## perovskite-type KNbO3, (001)-oriented film under -2% biaxial strain, space group P4mm
r2SCAN+rVV10 results
remark: not checked against measurements
strain energy relative to the stress-free cell: 27.5 meV per formula unit
mean in-plane stress (positive if tensile): -4.4 GPa

## gas-phase reaction Si(CH3)2(N(CH3)2)2 + HOSiH2OSiH2OH → Si(CH3)2(N(CH3)2)(OSiH2OSiH2OH) + HN(CH3)2, second reactant: a molecular model of a pair of neighbouring silanols; surface modeled: silica
ωB97X-D3(BJ) results
H-N Mayer bond order (new bond in the second product): 0.98

## polar orthorhombic (Pca21) HfO2 with La on 6.25% of the cation sites, Si on 3.12% of the cation sites and compensating vacancies on 1.56% of the O sites, stress-free, one quasi-random Hf29La2SiO63 cell
HSE06 results
remark: not checked against measurements; a more distorted form of the stress-free polar phase is lower
Hill bulk modulus: 195 GPa
Hill shear modulus: 95 GPa

## germanium, S_Ge, q = +1, 1 unpaired spin, without phonon-carrier scattering
r2SCAN + T-matrix and Boltzmann transport results
remark: this method missed its lab check on dopants that give free carriers; leaves out scattering by the defect's spin or reorientation; sensitive to a small gap between the defect's levels
threshold defect concentration (lowering the lattice thermal conductivity at 300 K by 10%): 6.7e+18 cm⁻³
threshold defect concentration (lowering the lattice thermal conductivity at 300 K by 50%): 1.1e+20 cm⁻³

## gaseous MoO2(SiH3)Br
ωB97X-D3(BJ) results
remark: a species has a lower, rearranged form
dipole moment: 1.87 D

## gas-phase dissociative ionization e⁻ + SiCl2(NEtMe) → SiCl(NEtMe) + Cl⁺ + 2 e⁻
ωB97M-V//ωB97X-D3(BJ) results
remark: not checked against measurements
thermochemical threshold energy at 0 K: 15.57 eV

## zinc-blende ZnSe (F-43m), Br on Se's site, with the pure elements as reservoirs
HSE06 results
remark: not checked against measurements
formation energy with Fermi level in mid gap: 0.25 eV
most stable charge with Fermi level in mid gap: 1 e
formation energy with Fermi level at valence band top (charge +1): -0.96 eV

## 4H-carborundum, Mg_C, at the 2a Wyckoff position, CN = 4 (Si), d_avg = 1.89 Å, Δμ_i = 0 for all exchanged species, referenced to the pure elements
r2SCAN with HSE06 band edges results
remark: not checked against measurements
formation energy with Fermi level in mid gap: 8.51 eV
most stable charge with Fermi level in mid gap: 2 e

## MoF6 on clean Ti(0001), intact molecule, surface coverage 0.84 nm^-2
r2SCAN+rVV10 results
remark: this method missed its lab check; the slab's magnetism is unchecked; the slab's magnetism is probably much exaggerated; at best metastable, as a reacted form is lower in r2SCAN+rVV10; a bond of the surface opens
adsorption energy (negative if bound): -5.05 eV

## the gas-phase reaction HfCp2Cl2 + C6H5OH → Hf(OC6H5)Cp2Cl + HCl, second reactant: a molecular model of a phenolic hydroxyl; surface modeled: an oxidised carbon mask, or a resist
r2SCAN-D4//ωB97X-D3(BJ) results
remark: not checked against measurements; the saddle lies below the separated products
activation enthalpy at 298 K (from separated reactants, singlet path): 17.5 kJ/mol

## antiparallel bilayer of boron phosphide on WS2 in AbA Ac stacking, registry given bottom first, anions in caps, strained to a shared lattice constant a
rev-vdW-DF2 results
remark: not checked against measurements
electrostatic potential step (vacuum above minus below): 109.9 mV

## undercoordinated O with one Hf neighbor near the interface of amorphous HfO2 on monolayer WS2, 1.4 Å into the amorphous HfO2 from interface 1, total charge 0, reaction: O-H + H′2 → O-H′ + HH′
RPBE results
remark: one path at one site in one model; more than one step, with one saddle converged; not checked against measurements
forward barrier: 1.60 eV
reverse barrier: 1.52 eV

## amorphous Al2O3 bearing 7.2 OH groups per square nanometer, surface O atom (bonded to H and 2 Al; donating an H bond to O; 2.5 Å below the adsorbate-free surface's top heavy atom) beside intact adsorbed Hf(OMe)4, 0.90 nm⁻² coverage
HSE06 ΔSCF on r2SCAN+rVV10 geometries results
remark: its lab check passed, but had no case like this; one small patch, and a learned potential made the glass; the surface is metastable, as it has a lower form; partly dissociated, with a bond stretched by over 18%; a bond of the surface opens
core-level O 1s binding energy (from the vacuum level of the adsorbate-free surface, calibrated to one measured line): 537.64 eV
core-level O 1s binding-energy shift (relative to the substrate's own line): 1.64 eV

## free-standing Hf0.5Zr0.5O2 slab (parent phase: polar orthorhombic Pca21, orientation: (101), cation layers: 8), polarization along c, alternating Hf/Zr cation planes, biaxially strained by +3%, bare surfaces
one-shot HSE06 on r2SCAN+rVV10 orbitals and geometries results
remark: not checked against measurements; it may have no barrier to the lower form; only metastable; the k-mesh can miss a band edge
electron affinity (from the bulk band edge, polarization's positive face): 0.94 eV
electron affinity (from the bulk band edge, polarization's negative face): 2.02 eV

## the reaction Al(CH3)F2* → Al(CH3)F* + F* on W(110)
rev-vdW-DF2 results
Al-F distance in the transition state (breaking bond): 3.01 Å
magnitude of the transition state's imaginary frequency (rigid slab): 53 cm-1
net Bader charge on the adsorbate in the transition state: -0.37 e
zero-point correction to the forward barrier: -0.02 eV

## 2 QL α-In2Se3 film (AbBcA BaCcB from bottom to top, four-coordinate sides on the outside), biaxially strained by +2%, stacking written from the bottom layer up, anion sites capitalized
LDA results
remark: not checked against measurements
valence band maximum relative to the vacuum above: -5.094 eV
conduction band minimum relative to the vacuum above: -4.842 eV

## amorphous SiO2 with 4.1 OH per nm², Mo(C6H6)2 adsorbed on a full inhibitor layer of acetic acid (bound by AcOH + OH* → C2H3O2* + H2O; 3.4 per nm²), 1.45 nm² cell
transition-state theory on r2SCAN+rVV10 results
remark: not checked against measurements; a structure isn't fully relaxed; one patch of a glass that a learned potential made; the slab has a lower form; with estimated vibrations
Arrhenius activation energy of molecular desorption (250 °C): 0.59 eV
log10 of the prefactor of molecular desorption in s⁻¹ (250 °C): 16.4
log10 of the rate constant of molecular desorption in s⁻¹ (150 °C): 9.4
log10 of the rate constant of molecular desorption in s⁻¹ (250 °C): 10.8
log10 of the rate constant of molecular desorption in s⁻¹ (350 °C): 11.7

## one titanium atom on an unsupported, defect-free monolayer of 1H-WS2, activated state for permeation through the membrane
r2SCAN+rVV10 results
deformation energy of the sheet: 8.15 eV

## C at the Σ11 (332)[1-10] symmetric tilt grain boundary in bcc Mo, one solute atom per 0.93 nm²
RPBE results
remark: only its sign in r2SCAN was checked against measurements
Rice-Wang change in the work of separation per solute atom (negative if embrittling) (solute at its most stable site on either fracture surface): 0.59 eV

## additional F atom in a-Ta36Si14N50, in one cell, at the most stable site, with nearby atoms Si 1.70, Ta 2.20, N 2.45 Å away, without zero-point energy
RPBE on rescaled r2SCAN geometries results
remark: not checked against measurements; a cell of the glass isn't fully settled; a learned potential made the glass
solution energy at the most stable site (per atom, from F2 gas): -3.23 eV

## bare amorphous HfO2 substrate, reaction SiMe3(NMe2) → SiMe3* + NMe2* (SiMe3(NMe2) = (dimethylamino)trimethylsilane), surface cell area 1.19 nm²
r2SCAN+rVV10 results
remark: one patch of a glass that a learned potential made
Bader charge of the reacting O atom at the transition state: -1.50 e
Bader charge of the reacting Hf atom at the transition state: 2.68 e
Bader charge of the reacting Si atom at the transition state: 2.94 e
Bader charge of the reacting N atom at the transition state: -1.26 e

## bare Ru(0001), (1-ethyl-1,4-cyclohexadiene)(ethylbenzene)ruthenium adsorbed on a full inhibitor layer of butanethiol (bound by BuSH → C4H9S* + ½ H2; 5.7 per nm²), 1.57 nm² cell, gas at 10 Pa
transition-state theory on optB88-vdW//r2SCAN+rVV10 results
remark: not checked against measurements; with estimated vibrations
log10 of the equilibrium fractional coverage by the intact molecule, ignoring reactions (250 °C): -8.8

## gas-phase reaction Ti(NMe2)2(OiPr)2 → Ti(NMe2)(OiPr)2 + NMe2
r2SCAN-D4//PBE0-D3(BJ) results
remark: not checked against measurements
bond dissociation enthalpy at 298 K: 302.1 kJ/mol

## intermediate in the aqueous cleavage of the Si-N bond of Si(OH)3-NH2 (a cluster model of silicon nitride) by water (helped by HF), 3 further explicit waters, etchant at 1 mol/L, associative path; at this point: adduct
B3LYP-D4/C-PCM results
Si-N distance (bond to the leaving group): 1.939 Å